Computed values

r2SCAN, from the elastic constants predicts that Cu2TeSe3 (space group Cc) has a longitudinal sound speed of a polycrystal of 3.42 km/s, a shear sound speed of a polycrystal of 1.77 km/s and a Debye temperature from the elastic constants of 202 K.
r2SCAN, from the elastic constants gives tetragonal Hf₃GeO₈ (space group No. 121) a longitudinal sound speed of a polycrystal of 5.65 km/s, a shear sound speed of a polycrystal of 2.39 km/s and a Debye temperature from the elastic constants of 338 K.
r2SCAN, from the elastic constants gives monoclinic TlHgO (space group No. 12) a longitudinal sound speed of a polycrystal of 1.89 km/s, a shear sound speed of a polycrystal of 1.00 km/s and a Debye temperature from the elastic constants of 104 K.
r2SCAN+rVV10, from the elastic constants gives GaAl4Sb5 (space group Imm2) a longitudinal sound speed of a polycrystal of 4.74 km/s, a shear sound speed of a polycrystal of 2.70 km/s and a Debye temperature from the elastic constants of 288 K.
r2SCAN+U, from the elastic constants predicts that monoclinic ScV₃O₉ (space group No. 15) has a longitudinal sound speed of a polycrystal of 4.97 km/s, a shear sound speed of a polycrystal of 2.98 km/s and a Debye temperature from the elastic constants of 382 K.
r2SCAN, from the elastic constants predicts that triclinic Li₂ZnNb₄O₁₂ (space group No. 1) has a longitudinal sound speed of a polycrystal of 6.47 km/s, a shear sound speed of a polycrystal of 3.61 km/s and a Debye temperature from the elastic constants of 532 K.
r2SCAN, from the elastic constants gives stannite CuZn₂GaSe₄ a longitudinal sound speed of a polycrystal of 4.49 km/s, a shear sound speed of a polycrystal of 2.40 km/s and a Debye temperature from the elastic constants of 280 K.
r2SCAN, from the elastic constants gives tetragonal Hf₂ZrSi₂ (space group No. 127) a longitudinal sound speed of a polycrystal of 5.48 km/s, a shear sound speed of a polycrystal of 3.28 km/s and a Debye temperature from the elastic constants of 409 K.
r2SCAN, from the elastic constants gives 2H delafossite cuprous aluminate a longitudinal sound speed of a polycrystal of 7.72 km/s, a shear sound speed of a polycrystal of 4.15 km/s and a Debye temperature from the elastic constants of 622 K.
r2SCAN+rVV10, from the elastic constants gives orthorhombic potassium thioantimonate a longitudinal sound speed of a polycrystal of 3.13 km/s, a shear sound speed of a polycrystal of 1.41 km/s and a Debye temperature from the elastic constants of 148 K.
r2SCAN, from the elastic constants predicts that orthorhombic Si₂Se (space group No. 63) has a longitudinal sound speed of a polycrystal of 4.22 km/s, a shear sound speed of a polycrystal of 2.56 km/s and a Debye temperature from the elastic constants of 256 K.
r2SCAN, from the elastic constants gives tetragonal zinc orthotitanate (space group No. 95) a longitudinal sound speed of a polycrystal of 7.07 km/s, a shear sound speed of a polycrystal of 3.50 km/s and a Debye temperature from the elastic constants of 526 K.